Computed values

Compound; Symmetry; Case; Functional; Remark; Formation energy E_f [eV]
hexagonal CaRu6P4; P-6m2, No. 187; neutral Ru vacancy defect (4-fold site), pure-element reservoirs, 33-atom supercell; DFT-LDA; doubtful: it includes the strain energy of another functional's geometry; 1.2
trigonal TiWCo8Al2; P3m1, No. 156; neutral Co vacancy defect (site 4 of 4), pure-element reservoirs, 36-atom supercell; SevenNet-l3i5 (machine-learned potential); -; 0.7